Computed values

r²SCAN gives Ti4Pt2Cu3 (space group P-3m1) a DOS at E_F of 0.74 per eV per atom.
r²SCAN+rVV10 predicts that C13H10Cl2N2O (space group C2/c) has a hole mass along the b-axis of 4.2 m0 and a hole effective mass m_h* at 24° to the [101] axis of 10 m0.
r²SCAN gives Zr3Y4O12 (space group P-1) a shear modulus of 81.3 GPa, a Young's modulus of 210 GPa, a Poisson's ratio of 0.29, a density ρ of 5.41 g cm⁻³, a bulk modulus −V(∂P/∂V) of 167 GPa and a universal anisotropy index A^U of 0.26.
r²SCAN shifted to the HSE06 gap predicts that BeZnSe2 (space group Pna2_1) has an E_onset (direct absorption, α = 1/μm) of 3.70 eV, a calculated onset energy in excess of the band gap E_g of 0.06 eV, an E_onset (direct absorption, α = 10/μm) of 4.49 eV, a direct-transition absorption coefficient α(589 nm) of 0.00 per μm and an ideal PCE at 0.5 μm absorber thickness (direct transitions only) of 0.5 %.
r²SCAN predicts that CuNi8Fe2 (space group C2/m) has a V/N of 11 Å³ per atom.
r²SCAN gives SrAgIn3 (space group Cmcm) a reflectivity (450 nm) of 60 %, a reflectivity (550 nm) of 55 %, a reflectivity (633 nm) of 60 % and a reflectivity (650 nm) of 60 %.
r²SCAN predicts that Sc4Te3Se (space group Cmmm) has a ħω_p (intraband, unscreened) of 2.88 eV, a smallest principal value of unscreened ħω_p of 2.25 eV, a lowest-energy plasmon of 17.36 eV, a Q_LSP (−ε′/ε″) at 633 nm of 0.13, an absorptance averaged over the solar spectrum in the opaque limit of 55 % and a T_vis of a 10 nm film of 63 %.
r²SCAN predicts that LaSn (space group Cmmm) has an ε_2 at 0.5 eV excluding the intraband (Drude) term of 39, an ε_2 at 0.75 eV excluding the intraband (Drude) term of 40, an ε_2 at 1 eV excluding the intraband (Drude) term of 30, an ε_2 at 1.25 eV excluding the intraband (Drude) term of 28, an ε_2 at 1.5 eV excluding the intraband (Drude) term of 28 and an ε_2 at 2 eV excluding the intraband (Drude) term of 24.